Simulation summary

Q: What does PBEsol give for Hg-site Al (Al_Hg) (next to 4 Te) in Hg2Se2Te5Zn5 (P1) (1 of 4 replaced)?
A: The substitution energy is 0.19 eV.

Task: estimate the HSE06 result for Mg-site Cd (Cd_Mg) in BaMgPdZn (R3m) (1 of 8 replaced) (remark: doubtful: it includes the strain energy of another functional's geometry).
Answer: substitution energy 0.00 eV